Task: estimate the DFT (r2SCAN) result for monoclinic Rh2Ti3Se7S (Cm, No. 8).
Answer: maximum local magnetic moment 0.70 μ_B, saturation magnetisation μ_0M_s 0.00 T and energy gain of the FM state over the most stable alternative spin configuration -2 meV per magnetic atom

Q: What does DFT (r2SCAN) give for tetragonal lithium nickel vanadate (P4122, No. 91) (start: r²SCAN)?
A: The energy gap Eg of the r²SCAN calculation used as input to G₀W₀ is 2.05 eV.

Q: What does DFT (r2SCAN) give for tetragonal Ni9Si2As (P4/mmm, No. 123)?
A: The bulk modulus B0 is 228 GPa.

Task: estimate the DFT (r2SCAN) result for the (10-17) surface plane of rhombohedral LuCuZn2O4 (R-3m, No. 166).
Answer: E_surf 1.1 J/m2

Task: estimate the r2SCAN+rVV10 result for the (10-12) surface plane of trigonal Gd2YO3BrF2 (P-3m1, No. 164) (remark: perhaps lowered by a distortion).
Answer: E_surf 0.7 J/m2

Q: What does DFT (r2SCAN) give for half-Heusler ZrPdBi?
A: The magnetic moment is 0.0 μB/atom.

Task: estimate the DFT (r2SCAN) result for Ga2ZrO5 (Cmcm).
Answer: G 63 GPa and Young's modulus (Y) 167 GPa

Q: What does DFT (r2SCAN) give for orthorhombic KCaSCl (Pnma, No. 62)?
A: The magnetic moment is 0.0 μB/atom.

Q: What does r2SCANh give for orthorhombic Cu3VSe2S2 (Cmm2, No. 35)?
A: The atomic volume is 21 Å3/atom.

Task: estimate the r2SCAN+rVV10 result for rhombohedral Na2LaSb4O12Br (R-3, No. 148).
Answer: magnetic moment 0.0 μB/atom

Q: What does DFT (r2SCAN) give for rhombohedral ScZr2C2O2 (R-3m, No. 166)?
A: The bulk modulus B0 is 201 GPa.

Q: What does DFT (r2SCAN) give for a neutral N vacancy in Zr2NbN3 (I4/mmm)?
A: The net moment change per monovacancy (ΔM_vac) is 0.00 μ_B.